DFT results

| Formula | Symmetry | Method | Remark | Result | expt. |
|---|---|---|---|---|---|
| rhombohedral Be2 O3 Rb2 | R-3c | r2SCAN+rVV10 | - | net magnetic moment μ 0.00 μ_B/atom | - |
| orthorhombic B3 Ni1 W2 | Cmcm | r²SCAN | - | ΔEf -0.28 eV atom⁻¹ | - |
| cubic MgZrF6 | - | HSE06 | - | calculated Eg (direct) 9.23 eV; volumetric mass density 2.99 g/cm^3 | - |
| orthorhombic B2 Eu1 Ir2 | Fddd | r²SCAN | - | ΔEf -0.79 eV atom⁻¹ | - |
| trigonal Ca1 Li6 Pb2 | P-3m1 | r²SCAN | - | net magnetic moment μ 0.00 μ_B/atom | - |
| cubic O6 Pa1 Rb2 Ta1 | Fm-3m | r2SCAN+U | - | calculated band gap Eg 3.47 eV | - |
| orthorhombic F2 K2 O1 Rb2 | Cmmm | r²SCAN | - | net magnetic moment μ 0.00 μ_B/atom | - |
| β-Mg3As2 | - | HSE06 | - | net magnetic moment μ 0.00 μ_B/atom | - |
| Sr2CoRhO6 | C2/m | r2SCAN+U | - | maximum on-site magnetic moment 2.89 μB; magnetisation μ0M 0.59 T; magnitude of the spin polarisation of the Fermi-level density of states 100 %; energy gain of the FM state over the most stable alternative spin configuration 39 meV per magnetic atom | - |
| CeNb3O9 | I4mm | r²SCAN | - | atomic volume 15.2 Å³ per atom | - |
| α-Li3BN2 | - | GGA-PBE | - | K0 70 GPa | - |
| CuInTe2 | I-42d | HSEsol | - | calculated Eg (direct) 1.05 eV; volumetric mass density 6.12 g/cm^3; E_compound − E_competing phases -65 meV/atom | band gap = 0.95 eV (chalcopyrite, 298 K), density = 6.1 g/cm³ (chalcopyrite) |
| orthorhombic Ag2 Li1 O4 V1 | Fdd2 | r²SCAN | - | atomic volume 14.8 Å³ per atom | - |
| orthorhombic I1 La1 Te1 | Pmmn | r2SCAN+D4 | the crystal is unstable | iodine loss energy referenced to the elemental solid 1.67 eV per I atom | - |
| trigonal Ba1 K1 S6 Ta2 | P-3m1 | HSE06 | - | calculated band gap Eg 0.00 eV | - |
| monoclinic Fe1 P2 Zr2 | P21/m | r2SCAN+rVV10 | - | calculated band gap Eg 0.00 eV | - |